With LDA, we obtain for zinc-blende GaN (space group #216) a theoretical electronic band gap of 2.02 eV. In the lab, it shows a band gap of 3.23 eV (zincblende, direct, modulated photoreflectance).